Calculated properties

With DFT-LDA, we obtain for Te_Hg× in ordered Hg0.2Zn0.8S0.4Te0.6 (space group No. 160) (40-atom cell) a net spin moment of the cell of 1.938 μB and a largest spin moment on one atom of 0.912 μB.
Calculations on Vac_Si× (site 2 of 3) in Ca2CoPt3Si4 (space group No. 115) (30-atom cell) with BEEF-vdW (remark: doubtful) yield a net spin moment of the cell of 2.178 μB.
Calculations on Rb_Ca× in Rb2CaCl2I2 (space group No. 139) (35-atom cell) with r²SCAN yield a net spin moment of the cell of 1 μB and a largest spin moment on one atom of 0.157 μB.
With r²SCAN, we obtain for Ga substituting for P in Mg2PN3 (space group Cmc21) (1 in 6) a net spin moment of the cell of 2 μB and a largest spin moment on one atom of 0.358 μB.
With HSE, we obtain for Rb_Ba in rhombohedral barium titanate (1 in 9) (remark: doubtful) a net spin moment of the cell of 0.986 μB.
With GGA-PBEsol, we obtain for K substituting for Ba in Ba3Ga3Si2NbO14 (space group P321) (1 in 6) a net spin moment of the cell of 1 μB and a largest spin moment on one atom of 0.281 μB.
With optB88-vdW, we obtain for Mn substituting for Sb in tetradymite-type Sb2SeTe2 (space group R-3m) (1 in 14) a net spin moment of the cell of 4 μB and a largest spin moment on one atom of 3.770 μB.
Calculations on Vac_Ba× in BaCu2O4 (space group No. 88) (28-atom cell) with r²SCAN yield a net spin moment of the cell of 1.999 μB and a largest spin moment on one atom of 0.181 μB.
Calculations on Ge_N (site 3 of 3) in Y2C3N6 (space group No. 12) (1 in 18) with r²SCAN+rVV10 yield a net spin moment of the cell of 1 μB and a largest spin moment on one atom of 0.086 μB.
Calculations on B_C in MnHgC4N4Se4 (space group No. 82) (1 in 8) with N12 yield a net spin moment of the cell of 9 μB and a largest spin moment on one atom of 4.157 μB.
Calculations on Pb_In (site 1 of 2) in YSc2In3Se6 (space group No. 12) (1 in 9) with r²SCAN yield a net spin moment of the cell of 1 μB and a largest spin moment on one atom of 0.294 μB.
With GGA-PBEsol, we obtain for As_Se in sodium diselenide (space group No. 194) (1 in 16) a net spin moment of the cell of 1 μB and a largest spin moment on one atom of 0.287 μB.
Calculations on P_N (next to 1 C) in manganese dicyanamide (space group No. 136) (1 in 24) with GGA-PBEsol (remark: not the ground state) yield a net spin moment of the cell of 20 μB and a largest spin moment on one atom of 4.195 μB.
With GGA-PBEsol, we obtain for Sb_Mg in beta-NaFeO2-type magnesium silicon nitride (25% Sb) (remark: doubtful: the moment doesn't fit the electron count, so bands are partly filled on this k-mesh) a net spin moment of the cell of 0.893 μB and a largest spin moment on one atom of 0.122 μB.
Calculations on Au substituting for Mg in Mg2CdZn2O5 (space group I-4m2) (1 in 10) with r²SCAN yield a net spin moment of the cell of 1 μB and a largest spin moment on one atom of 0.211 μB.
Calculations on Te_Ta in ferroelectric lithium tantalate (space group No. 161) (25% Te) with MN15-L yield a net spin moment of the cell of 1 μB and a largest spin moment on one atom of 0.276 μB.